Bi2SiO5 in Cmc21 by r²SCANh → computed energy band gap 4.04 eV
Hf5Rh3 in P4/mmm by DFT (r2SCAN) → computed energy band gap 0.00 eV
NiSc8Al7F48 in R-3 by hybrid DFT (HSE06) → computed energy band gap 3.79 eV
Li2Tl2SnTe4 in P42/mcm by hybrid DFT (HSE06) → computed energy band gap 0.78 eV
Y6BiS3 in P21/m by hybrid DFT (HSE06) → computed energy band gap 0.00 eV
AgAuTeS3 in P21/m by DFT (r2SCAN) → computed energy band gap 0.00 eV
CuNbO3F in P-1 by r²SCANh → computed energy band gap 3.30 eV
Tl3TaSe2S2 in Fmm2 by HSE06+D3 → computed energy band gap 2.39 eV